First-principles data

According to r2SCAN+rVV10 on rescaled PBEsol geometries, the solute element Cd at the (111)-oriented free surface of nickel (#225) (unreconstructed, with the A step (close-packed, with a square microfacet), on the vicinal (557) surface with terraces 12.0 Å wide, one Cd per 7.3 Å of step) (remark: not checked against measurements) has an energetic preference for the best step site over the best terrace site (positive for accumulation at steps) of 0.44 eV, a change in step energy per unit length on moving Cd from the terrace to the step of -60 meV/Å, a base-10 logarithm of the occupation of the most favourable step site relative to the most favourable terrace site (dilute Boltzmann approximation, 25 °C) of 7.4, a base-10 logarithm of the occupation of the most favourable step site relative to the most favourable terrace site (dilute Boltzmann approximation, 200 °C) of 4.7 and a base-10 logarithm of the occupation of the most favourable step site relative to the most favourable terrace site (dilute Boltzmann approximation, 400 °C) of 3.3. At the harmonic transition-state theory on optB88-vdW//rev-vdW-DF2 level, the surface step CHCHCCHO* + O* → CHCHCCO* + OH* on the (111) face of iridium (remark: the same calculation in rev-vdW-DF2 missed its lab check on barriers) shows a log10 of the forward rate constant in s⁻¹ at 200 °C, per site at unit coverages of -6.4, a log10 of the forward rate constant in s⁻¹ at 300 °C, per site at unit coverages of -2.9, a log10 of the forward rate constant in s⁻¹ at 400 °C, per site at unit coverages of -0.5 and a log10 of the reverse rate coefficient in s⁻¹ per surface site at 300 °C, for unit coverages of the reacting species of -2.2. At the HSE06 level, interstitial Fe in α-Al2O3 (R-3c) (with the pure elements as reservoirs) (remark: a lower state may be missing; a hybrid suits this metal reservoir poorly; not checked against measurements) shows a formation energy at the VBM for charge state 0 of 8.32 eV and a formation energy at the VBM for charge state -2 of 23.51 eV. According to ωB97M-V/SMD//B3LYP-D4, the transition state in the aqueous cleavage of the Sn-O bond of Sn(OH)3-OSn(OH)2CH3 (a cluster model of a tin-oxo resist) by water (3 further explicit waters, in pure water, hydrolysis; at this point: Sn-O breaks) has a Sn-O WBO (bond to leaving group) of 0.05, an IAO atomic charge at the Sn centre of 1.96 e and an IAO charge q(O) of the leaving atom of -0.89 e. At the TASK on r2SCAN geometries level, the prism-plane stacking fault with (11-20) fault plane in beryllia (#186) (with a shift of 1/2[1-101], repeated every 30 Å) (remark: not checked against measurements) shows a computed decrease in band gap of 0.248 eV, a valence band maximum relative to that of the perfect crystal of 0.048 eV and a CBM shift relative to the perfect crystal of -0.200 eV. At the r2SCAN+rVV10 level, the ligand transfer F* + BCl3 → Cl* + BFCl2, which hands Cl to a top Zn atom (originally bonded to 5 F) on ZnF<sub>2</sub>(110) surface (1.65 nm² cell) shows a new chlorine–zinc bond length in the product of 2.54 angstrom. According to CCSD(T)//ωB97X-D3(BJ), the reaction GeI<sub>3</sub>(g) + e⁻ → GeI<sub>2</sub>⁻(g) + I(g) (remark: not checked against measurements) has a thermochemical reaction threshold ΔE(0 K) of -0.91 eV. According to ωB97M-V with measured sublimation enthalpies and rev-vdW-DF2's formation energy of the solid, the reaction MoF<sub>5</sub>(gas) + 13/8 Si<sub>2</sub>H<sub>6</sub>(gas) ⟶ MoSi<sub>2</sub>(solid) + 5/4 SiF<sub>4</sub>(gas) + 39/8 H<sub>2</sub>(gas) (remark: this method missed its lab check) has a heat of reaction at 298 K (ΔH) of -9.37 eV. According to B2GP-PLYP-D3(BJ)//ωB97X-D3(BJ), gaseous WO2 (name: tungsten dioxide) (remark: not checked against measurements; spin-contaminated) has an EA_ad of 1.96 eV and a negative-ion vertical detachment energy of 2.13 eV. According to DD-PBE0, Cl on O's site in amorphous In2O3 (at an O site originally bonded to In at 2.09 Å, In at 2.14 Å, In at 2.17 Å, Fermi level at the conduction band minimum, against ½Cl2 and ½O2) (remark: a learned potential made the glass; not checked against measurements; one site in one model) has a formation energy in charge state +1 of 0.74 eV. According to r2SCAN, barium-doped Hf<sub>0.5</sub>Zr<sub>0.5</sub>O<sub>2</sub> in the polar Pca2_1 phase, Ba on 3.12% of cation sites with compensating V_O on 1.56% of O sites ((111) film at -3% biaxial strain, one quasi-random Zr16Hf15BaO63 cell, single domain, axis 1 the long one and 3 along the polarization as counted from fluorite) (remark: not checked against measurements) has an e33 piezoelectric coefficient of -2.29 C/m2, an e31 piezoelectric coefficient of -1.36 C/m2, an e32 piezoelectric coefficient of -2.24 C/m2, an e15 piezoelectric coefficient of -0.17 C/m2 and an e24 piezoelectric coefficient of 0.74 C/m2. According to HSE06, a Si atom (bonded to 1 O at 1.64 Å and 3 Si at 2.43 to 2.56 Å; 1.5 Å from the defect's centre; 0.1 Å into the Si from the Si/SiO2 interface at the channel's lower face) at an O vacancy (charge 0; 1.3 Å into the amorphous SiO2 from the Si/SiO2 interface at the channel's lower face) in a stack of (001) silicon with HfO<sub>2</sub> over an interlayer of SiO<sub>2</sub> (remark: one small model of the interface) has a ground-state Si partial charge from intrinsic atomic orbitals of 0.53 e. According to r2SCAN+rVV10, monoclinic Hf<sub>0.5</sub>Zr<sub>0.5</sub>O<sub>2</sub> of space group P21/c doped with Sc at a 6.25% cation-site fraction and F at a 3.12% anion-site fraction (stress-free, one quasi-random Hf15Zr15Sc2O62F2 cell) (remark: not checked against measurements) has an E − E_Pca2_1 of -37.0 meV per formula unit. According to RPBE//r2SCAN+rVV10, the reaction O-SiH2I* + NH2 → O-SiHI* + NH3 (hydrogen abstraction by a radical; following O-H* + SiH2I2 → O-SiH2I* + HI; the grafted Si is bonded to one O of the surface) on α-cristobalite SiO<sub>2</sub>(101) surface with 4.9 single silanol groups/nm² (1.63 nm² cell) (remark: not checked against measurements; no other adsorption site was searched) has a ΔE<sub>ads</sub> of the pre-reaction complex (negative when bound) of -0.32 eV. At the r2SCAN-D4//ωB97X-D3(BJ) level, gaseous CF2I2 (name: difluorodiiodomethane) (remark: this method's mean absolute error is over its lab check's limit) shows a vertical ionisation energy (VIE) of 9.32 eV. At the r2SCAN+rVV10 level, a surface O atom (bonded to Hf, and to Hf of the adsorbate; accepting an H bond from O; level with the adsorbate-free surface's top heavy atom) beside the adsorbed product of the step O-Hf(C5H5)(NMe2)2* + O3 → O-Hf(C5H5)(NMe2)(NMeCH2-OOOH)* (earlier: HfCp(NMe2)3 binds at O-H and loses NMe2 as HNMe2) on hydroxylated monoclinic HfO2(-111), with 2.3 terminal OH and 2.3 bridging OH per nm² (coverage 0.76 per nm²) (remark: the product may have lower forms) shows an oxygen–hafnium bond length of 2.04 angstrom, an O–Hf bond length to the adsorbate of 1.95 angstrom and a d(H···A) of the H-bond accepted from O of 1.72 angstrom. At the ωB97M-V//ωB97X-D3(BJ) level, gaseous Co(MeCp)(CO) (name: carbonyl(methylcyclopentadienyl)cobalt) shows a spin degeneracy of the electronic ground state of 3. At the rev-vdW-DF2//r2SCAN+rVV10 level, the reaction NH2* → NH2(g) (desorption of a radical) at a surface C atom at a step's edge on H-precovered 4H-SiC(0001) surface with bilayer steps, bare only where the reaction needs open sites (a neighbouring C bears H, 2.62 nm² cell) (remark: not checked against measurements) shows a desorption energy, ΔE<sub>des</sub> of 3.31 eV. At the r2SCAN level, the (101)[010] symmetric tilt grain boundary in C11b WSi2 (pulled along its normal at 0 K with the lateral lattice held, 24-site bicrystal 3.2 Å across at its narrowest with boundaries 12 Å apart, 450 eV cutoff, strain counted from the clean bicrystal's length) shows a distance between the Si-Si neighbours that the load stretches most (at the highest stress) of 2.51 Å, a radius of the largest void, to the nearest nucleus (at the highest stress) of 2.2 Å and a largest lateral slip between neighbouring atoms (at the highest stress) of 0.1 Å. At the ωB97X-D3(BJ) level, gaseous NbO(NH2)⁺ (doublet, cation of: amidooxoniobium) shows a R_Nb–O of 1.648 angstrom, a R_Nb–N of 1.915 angstrom and an angle between the Nb–N and Nb–O bonds of 105 degrees. According to HSE06, substitutional Ga on the Nb site in B-niobium(V) oxide (#15) has a Ga–O nearest-neighbour bond length for charge 0 of 1.85 angstrom, an off-center displacement of Ga (charge state 0) of 0.22 angstrom, a Ga–O nearest-neighbour bond length for charge -1 of 1.94 angstrom, an off-center displacement of Ga (charge state -1) of 0.20 angstrom, a Ga–O nearest-neighbour bond length for charge -2 of 1.90 angstrom and an off-center displacement of Ga (charge state -2) of 0.13 angstrom. At the rev-vdW-DF2//r2SCAN+rVV10 level, the reaction acetone → C3H5O* + H* (by C-H scission) on Mo(110) (clean surface) (1.12 nm² cell) (remark: not checked against measurements) shows a reaction energy to the adsorbed products relative to the separated reactants (annealed surface) of -2.46 eV. According to r2SCAN, an O atom (bonded to 1 In and 2 Zn; 3.09 Å from the defect) at an O vacancy holding one H (charge +1; as H on metal; the missing O was bonded to 2 In and 1 Zn; nearest metals In at 2.0 Å, Zn at 2.1 Å, In at 2.2 Å, In at 3.1 Å and Zn at 3.7 Å) in amorphous indium-zinc oxide (1:1 In:Zn) (remark: such values missed their lab check; a learned potential made the glass) has a C_Q(¹⁷O) of 4.26 MHz and an EFG asymmetry parameter η of 0.52. According to PBE0-D3(BJ)//ωB97X-D3(BJ), the gas-phase dissociative electron attachment e⁻ + InMe2(dmp) → InMe2 + dmp⁻ (dmp: 3-dimethylaminopropyl) (remark: not checked against measurements) has a thermochemical reaction threshold ΔE(0 K) of 3.20 eV. At the HSE06 on r2SCAN geometries level, an O atom (bonded to 1 In and 2 Zn at 1.96 to 2.06 Å) in low-density amorphous structure of InGaZnO<sub>4</sub> at 5.53 grams per cubic centimetre (defect-free, quenched sample 6) (remark: such values missed their lab check; a learned potential made the glass) shows a C_Q(¹⁷O) of 4.49 MHz. According to optB88-vdW//r2SCAN+rVV10, (dimethylamino)trimethylsilane adsorbed on Ru(10-10) (clean surface) (0.92 nm² cell) (remark: not checked against measurements; its electronic state is in doubt; r2SCAN+rVV10's magnetism here may be an artefact) has an adsorption energy of the intact molecule, negative when bound of -1.63 eV. According to r2SCAN on r2SCAN+rVV10 geometries, an O atom (in C5O5W; bonded to C and W) of the adsorbed product of the step W(CO)5* → W(CO)4* + CO* (earlier: W(CO)6 dissociates at its bond to CO) on bare Rh(111) slab (coverage 1.01 per nm²) (remark: the product may have lower forms) has a Bader effective charge of oxygen in the ground state of -1.16 e, a Bader charge of O with the core hole (hole charge included) of -0.76 e and a screening electrons gained by the adsorbate with the core hole (Bader count, which overstates charge transfer) of 0.96. At the PBEsol level, the band of the bend of OH bonded to two Ta (the lower in wavenumber of 2 such; one mode per cell) on amorphous Ta<sub>2</sub>O<sub>5</sub> with 4.7 OH/nm² (1.3 nm² cell) (remark: not checked against measurements; one small patch, and a learned potential made the glass) shows an IR band intensity per simulation cell (electric field along the surface normal) of 34 km/mol. At the r2SCAN+rVV10 level, B1-phase Al<sub>0.75</sub>Sc<sub>0.25</sub>N with Si occupying 18.8% of the cation sites and 6.25% of the cation sites vacant for charge compensation (stress-free, one quasi-random Al24Sc12Si9N48 cell) shows a crystal volume per cation-sublattice site of 17.99 Å3. According to r2SCAN+rVV10, Zn-Hf co-doped wurtzite AlN with 8.33% Zn and 8.33% Hf on the cation sites ((0001) film at +2% biaxial strain, one quasi-random Al40Zn4Hf4N48 cell) has an effective coordination number of N of 3.9 and an average first-shell bond length of N of 1.930 angstrom. According to RPBE on rev-vdW-DF2 geometries, Sr single atom + V_S(top) + V_S(bottom), same column, in free-standing 1H-TaS<sub>2</sub> monolayer (remark: the same calculation in r2SCAN+rVV10 missed its lab check) has a transition-state energy for penetration relative to the free atom of 0.08 eV and a ΔE<sub>TS</sub> for passing through the sheet (ref. adatom on pristine sheet) of 4.19 eV. At the RPBE//r2SCAN+rVV10 level, the reaction Si (adatom) + Ga (top layer) → Si (top layer) + Ga (adatom) (incorporation of an adatom) on clean GaN(10-10) (1.32 nm² cell) (remark: not checked against measurements) shows an incorporation energy (negative if favorable) of -1.75 eV.